## Si2GeSn in Cm
DFT (PBEsol) results
computed band-gap energy: 0.0 eV

## CuGaSe2 in P-4m2
HSEsol results
computed band-gap energy: 0.9 eV
expt.: CuGaSe2 (chalcopyrite, I-42d): band gap = 1.7 eV (direct)

## KSn2AsBr2 in P-6m2
HSE06 hybrid DFT results
remark: doubtful: the step to a band edge, which was taken from another method's bands, may not hold here
computed band-gap energy: 0.0 eV

## Fe3Co, (010) thin film, ≈8-Å-thick layer, film plane {110} in the underlying cubic frame, outermost Co exchanged for Mn
DFT (PBE) results
computed band-gap energy: 0.0 eV

## aluminum phosphide (0001) in R-3m, No. 166, slab thickness = 13.2 Å
revTPSS results
computed band-gap energy: 0.0 eV
expt.: bulk AlP (F-43m): band gap = 2.45 eV (300 K)

## BN in F-43m, (110) surface, 9.0 Å film
DFT (PBE) results
computed band-gap energy: 2.3 eV
expt.: bulk BN (cubic, F-43m): band gap = 6.4 eV

## RbO3Cl in R3m
GW (G0W0@PBE) results
computed band-gap energy: 8.5 eV

## tantalum pentoxide (010) in Cmmm, No. 65, slab thickness = 19.7 Å
HSE06@PBE results
computed band-gap energy: 2.8 eV
expt.: bulk Ta2O5 (phase not stated): band gap = 3.9 eV

## BiIn2SbTe6, freestanding sheet
HSE06 hybrid DFT results
computed band-gap energy: 0.4 eV

## ordered Ga0.75Al0.25As (11-20) in P3m1, No. 156, slab thickness = 8.1 Å
PBE0@PBE results
computed band-gap energy: 2.7 eV
expt.: Ga0.75Al0.25As (alloy, F-43m): band gap = 1.81 eV (film, 300 K, direct, reflectivity)

## TaNbC2 in C2
DFT (PBEsol) results
computed band-gap energy: 0.0 eV

## strontium carbonate (110) in Pnma, No. 62, slab thickness = 8.4 Å
PBE0@PBE results
computed band-gap energy: 5.6 eV